Compound & Symmetry & System & Method & Volume per atom [Å^3/atom] \\
\hline
LuTaSe4 & P2/c & - & DFT (r2SCAN) & 24.5 \\
NbRhGe (niobium rhodium germanide) & F-43m & - & DFT-PBEsol & 17.2 \\
In2AlSb3 (indium aluminum antimonide) & I-4m2 & - & DFT-PBEsol & 32.7 \\
intermetallic MnFe3Al6 & Amm2 & - & DFT-PBEsol & 12.3 \\
intermetallic Ti2Cr & Cmcm & - & SevenNet-l3i5 (machine-learned potential) & 14.9 \\
TiPtGe (titanium platinum germanide) & P-6m2 & - & AM05 & 15.0 \\
HgPb3Se3Te & R3m & at 8 GPa & B1WC & 23.6 \\
MgCd5Se6 (magnesium cadmium selenide) & R3 & - & OFR2 & 27.8 \\
In2GaAlSb4 (indium gallium aluminum antimonide) & I-4 & - & DFT (r2SCAN) & 32.0 \\
WGe2 & I4/mmm & - & hybrid DFT (HSE06) & 14.9 \\
GaAlNP & P3m1 & at 4.5 GPa & LAK & 15.3 \\
GaB2As3 & P3m1 & - & HSE12 & 16.4 \\